Calculated properties

PBEsol gives CaBaHfZrO₆ in Pm, #6 (remark: doubtful: the cell and its end members may not have kept one structure) an energy of mixing ΔE_mix (reference states: CaBaHf₂O₆ and CaBaZr₂O₆, both in space group Amm2) of 0.603 meV/atom.